DFT results

We ran r2SCAN+rVV10 on LaSe2I2 (P-1) and found that its effective electron mass along a direction 3° from [010] is 2.0 m_e and its electron mass 5° off the a-axis is 20 m_e. When SrMg2I6 (C2/m) is calculated with r2SCAN+rVV10, the effective electron mass in the b direction is 0.37 m_e, the electron effective mass along a direction 4° from the reciprocal axis c* is 0.62 m_e and the electron mass 4° off the a-axis is 2.1 m_e. We ran r2SCAN+rVV10 on C12H8O4 (P-1) and found that its effective electron mass along a direction 2° from [010] is 1.0 m_e and its electron effective mass along a direction 17° from the reciprocal axis c* is 5.4 m_e. When K3Mo2Br9 (P63/m) is calculated with r2SCAN+U+rVV10, the ab-plane effective electron mass is 2.0 m_e and the electron m* (∥ c) is 8.6 m_e. We ran r2SCAN+rVV10 on HfGeS4 (Cmc21) and found that its electron effective mass m_e* along the a direction is 0.31 m_e, its electron m* (∥ c) is 1.6 m_e and its effective electron mass in the b direction is 1.7 m_e. We ran r2SCAN+rVV10 on K3AgPu2S6 (C2/m) and found that its electron mass 3° off the a-axis is 9.1 m_e and its effective electron mass in the b direction is 10 m_e. When Co(OH)2 (C2/m) is calculated with r2SCAN+U+rVV10, the electron mass 3° off the a-axis is 0.55 m_e, the effective electron mass in the b direction is 0.77 m_e and the electron effective mass along a direction 3° from the reciprocal axis c* is 0.83 m_e. When BaEu2(PO4)2 (R-3m) is calculated with r2SCAN meta-GGA, the ab-plane effective electron mass is 1.9 m_e and the electron m* (∥ c) is 1.1 m_e. When CaHfSiO5 (C2/c) is calculated with r2SCAN meta-GGA, the electron mass 13° off the c-axis is 0.58 m_e, the effective mass of conduction electrons along a direction inclined 13° to the reciprocal lattice vector a* is 1.2 m_e and the effective electron mass in the b direction is 1.5 m_e. When Pb2ZrTiO6 (P4mm) is calculated with r2SCAN meta-GGA, the ab-plane effective electron mass is 0.66 m_e. We ran r2SCAN meta-GGA on Sr2(CN2)Br2 (C2/m) and found that its effective electron mass in the b direction is 0.37 m_e, its effective electron mass at 6° to the [101] direction is 0.44 m_e and its effective electron mass at 10° to the [10−1] direction is 0.57 m_e. We ran r2SCAN meta-GGA on SrNbO2N (Ima2) and found that its electron effective mass m_e* along the a direction is 0.43 m_e, its electron m* (∥ c) is 0.64 m_e and its effective electron mass in the b direction is 0.99 m_e.